Computed values

formula  space group  functional  result
CuZn2Mn3O8  P-1  r2SCAN meta-GGA  ΔHf -1.8 eV per atom
YbClF  P4/nmm  r2SCAN meta-GGA  total magnetic moment per atom 0.0 μB/atom